Computed values

Formula & Symmetry & Method & Result \\
\hline
As2BaIrRu & I-4m2 & GGA-PBEsol & lowest optical phonon at the zone centre (negative if imaginary) 77.33 cm⁻¹ \\
CsScS2 & P63/mmc & GGA-PBEsol & lowest optical phonon at the zone centre (negative if imaginary) 50.24 cm⁻¹; mean electronic relative permittivity 6.175; long-wavelength refractive index (mean over directions) 2.485; birefringence (extraordinary less ordinary index) -0.218 \\